Simulation summary

compound  symmetry  method  result
cubic YbCsBr3  Pm-3m  DFT-HSE06  computed band gap 2.99 eV
tetragonal Ga2CuPd9  P4/mmm  DFT-r2SCAN  absorption of a small sphere in water (400 to 700 nm) 17 μm²/μm³; absorption of a small sphere in water (700 to 1350 nm) 4.1 μm²/μm³
cubic Mn4MoSc  F-43m  DFT-r2SCAN  magnetic moment 0.00 μB per atom
NaCuPO4  P21/c  DFT-HSE06  sizes of the largest moments within atomic spheres (Cu) 0.80 μB
monoclinic KHPO3F  P21  DFT-r2SCAN  shear modulus 9.6 GPa; Young's modulus 25.1 GPa; Poisson ratio 0.31; density 2.37 g/cm³; hydrostatic bulk modulus 21.0 GPa; universal anisotropy index 0.79
tetragonal IrCoFe  I4mm  DFT-r2SCAN  interband ε2 (0.5 eV) 28; interband ε2 (0.75 eV) 35; interband ε2 (1 eV) 46; interband ε2 (1.25 eV) 33; interband ε2 (1.5 eV) 26; interband ε2 (2 eV) 23
orthorhombic Cr2YB6  Immm  DFT-r2SCAN  elastic constant (C11) 429 GPa; elastic constant (C12) 73.7 GPa; elastic constant (C13) 72.7 GPa; elastic constant (C22) 352 GPa; elastic constant (C23) 152 GPa; elastic constant (C33) 486 GPa
V2W5Cr  Pbam  DFT-r2SCAN  volume 14.8 Å³ per atom
triclinic C12H28Cs2MgN12O22  P-1  DFT-HSE06  computed band gap 6.06 eV
Ti2NbGa2  P4/mbm  DFT-r2SCAN  mean Bader charge (Ti) 1.20 e; mean Bader charge (Nb) 0.19 e; mean Bader charge (Ga) -1.29 e
Y2AlSb  Amm2  r²SCAN+rVV10  volume 25.6 Å³ per atom
tetragonal GaAuAg2  P4/mmm  DFT-r2SCAN  states at the Fermi level per eV per atom of its element (Ag 4d) 0.058; states at the Fermi level per eV per atom of its element (Au 5d) 0.094; states at the Fermi level per eV per atom of its element (Ga 4s) 0.13; states at the Fermi level per eV per atom of its element (Ga 4p) 0.53
tetragonal IrMnBiO6  P42nm  r²SCAN+U  nearest neighbours (Ir–O) 1.93 Å; nearest neighbours (Mn–O) 2.01 Å; nearest neighbours (Bi–O) 2.13 Å
monoclinic Ba6S5  C2/m  r²SCAN+rVV10  computed band gap 0.00 eV
tetragonal SnAg4Mg5  P4/mmm  DFT-r2SCAN  shear modulus 19.6 GPa; Young's modulus 53.3 GPa; Poisson ratio 0.36; density 5.83 g/cm³; hydrostatic bulk modulus 63.5 GPa; universal anisotropy index 2.4
La2Ru2Zn2C  C2/m  DFT-r2SCAN  formation energy -0.33 eV per atom
monoclinic PaYCa2N4  P2/m  DFT-r2SCAN  hole mass (at 2° from the normal to the bc plane) 0.72 m_e; hole mass (along b) 1.4 m_e; hole mass (at 2° from c) 1.8 m_e
tetragonal InZn2Ni3  P4/mmm  DFT-r2SCAN  plasma frequency 5.73 eV; rms Fermi velocity 5.33 ×10⁵ m/s; resistivity times mean free path 8.65 ×10⁻¹⁶ Ω m²; lowest plasma frequency 5.64 eV; highest plasma frequency 5.89 eV; resistivity times mean free path along best axis 8.11 ×10⁻¹⁶ Ω m²
monoclinic IrO2F  Cc  DFT-r2SCAN  bulk modulus 80 GPa
monoclinic AuCuBr4  C2/c  r²SCAN+rVV10 shifted to the HSE06 gap  refractive index at long wavelengths 2.97; electronic permittivity 8.79; refractive index at 589 nm 1.63; birefringence at long wavelengths 0.985; birefringence at 589 nm 1.193; onset of direct absorption at 1 per μm 0.98 eV
monoclinic FeCaSbO5  C2/c  r²SCAN+U  formation energy -2.18 eV per atom
triclinic C14H14CoN2O8  P-1  r²SCAN+rVV10  mean Bader basin volume (N) 9.8 Å³; mean Bader basin volume (H) 4.0 Å³; mean Bader basin volume (Co) 9.0 Å³; mean Bader basin volume (C) 9.4 Å³; mean Bader basin volume (O) 15.5 Å³
trigonal PdBaAsO6  P312  DFT-r2SCAN  quadrupole coupling size (As) 12.6 MHz; highest NQR line (As) 6.28 MHz; field gradient Vzz (O) -9.85 ×10²¹ V/m²; field gradient's asymmetry (O) 0.95; quadrupole coupling size (O) 6.10 MHz; highest NQR line (O) 1.63 MHz
Rh3SnB  I4/mcm  DFT-r2SCAN  electrons per atom (filled shells, Rh 4d) 8.3; band centre from the Fermi level (filled shells, Rh 4d) -2.84 eV; electrons per atom (filled shells, Sn 5s) 1.3; band centre from the Fermi level (filled shells, Sn 5s) -8.46 eV; electrons per atom (filled shells, Sn 5p) 2.4; band centre from the Fermi level (filled shells, Sn 5p) -4.18 eV